DFT results

Rh2AgSn4 in R-3m was studied in DFT-r2SCAN, where its mean Bader basin volume (Rh) equals 20.3 Å³, its mean Bader basin volume (Ag) equals 21.2 Å³ and its mean Bader basin volume (Sn) equals 21.6 Å³.
the Ag-Au-Zn compound AgAuZn3 in No. 62 was studied in DFT-r2SCAN, where its reflectance (450 nm) equals 70 %, its reflectance (550 nm) equals 75 %, its reflectance (633 nm) equals 78 % and its reflectance (650 nm) equals 79 %.
the Ca-Zn-In compound Ca3Zn2In in No. 123 was studied in DFT-r2SCAN, where its quadrupole coupling size (In) equals 128 MHz and its highest NQR line (In) equals 21.3 MHz.
Ag5MnBr12 (silver manganese bromide) in No. 12 was studied in r2SCAN+rVV10, where its states at the Fermi level equals 0.62 per eV per atom.
V4Cr2C3S3 in C2/c was studied in DFT-HSE06, where its calculated least direct gap equals 1.24 eV.
Within DFT-r2SCAN, CdAg2SiSe2S2 in No. 5 is found to have a mean electron effective mass of 0.18 m_e.
Mg3Zn2In in P4/mmm was studied in DFT-r2SCAN, where its reflectance (450 nm) equals 80 %, its reflectance (550 nm) equals 75 %, its reflectance (633 nm) equals 77 % and its reflectance (650 nm) equals 81 %.
C12H26Cl4N2O2Pt in P-1 was studied in r2SCAN+rVV10, where its elastic constant (C44) equals 3.0 GPa, its elastic constant (C55) equals 3.9 GPa, its elastic constant (C66) equals 6.0 GPa, its elastic constant (C14) equals -0.2 GPa, its elastic constant (C15) equals -0.6 GPa and its elastic constant (C16) equals 0.8 GPa.
V2PtN in R-3m was studied in r2SCAN+SOC, where its magnetic anisotropy constant equals 1.09 MJ/m³ and its magnetic anisotropy energy equals 0.16 meV per magnetic atom.
Zr4Au3 in I4/mmm was studied in DFT-r2SCAN, where its plasma frequency equals 3.71 eV, its rms Fermi velocity equals 5.02 ×10⁵ m/s, its resistivity times mean free path equals 18.3 ×10⁻¹⁶ Ω m², its lowest plasma frequency equals 3.00 eV, its highest plasma frequency equals 4.01 eV and its resistivity times mean free path along best axis equals 15.4 ×10⁻¹⁶ Ω m².
SrCrF6 in C2/m was studied in r2SCAN+U, where its mean Bader basin volume (Sr) equals 16.4 Å³, its mean Bader basin volume (Cr) equals 6.3 Å³ and its mean Bader basin volume (F) equals 12.9 Å³.
Nb3Ge2 (niobium germanide) in No. 127 was studied in DFT-r2SCAN, where its colour CIELAB (L*) equals 77, its colour CIELAB (a*) equals 3, its colour CIELAB (b*) equals 4 and its colour CIELAB (C*) equals 5.
Within r2SCAN+U, Fe2AlO4 (iron aluminum oxide) in No. 119 is found to have a nearest neighbours (Al–O) of 1.79 Å and a nearest neighbours (Fe–O) of 2.04 Å.
Within r2SCAN+rVV10, PbTlGeTe3 in No. 11 is found to have an electrons per atom (filled shells, Tl 6s) of 1.9, a band centre from the Fermi level (filled shells, Tl 6s) of -5.35 eV, an electrons per atom (filled shells, Tl 6p) of 1.1, an electrons per atom (filled shells, Pb 6s) of 1.9, a band centre from the Fermi level (filled shells, Pb 6s) of -7.78 eV and an electrons per atom (filled shells, Pb 6p) of 1.8.
Within DFT-r2SCAN, PtAlO2 (platinum aluminum oxide) in No. 166 is found to have a width of hyperbolic range of 1.48 eV and a mean interband ε2 from 800 to 2500 nm of 7.4.
Within DFT-r2SCAN, ScRh2PtB (scandium rhodium platinum boride) in No. 123 is found to have a states at the Fermi level per eV per atom of its element (Sc 3d) of 0.003, a states at the Fermi level per eV per atom of its element (Rh 4d) of 0.073, a states at the Fermi level per eV per atom of its element (Pt 5d) of 0.020 and a states at the Fermi level per eV per atom of its element (B 2p) of 0.012.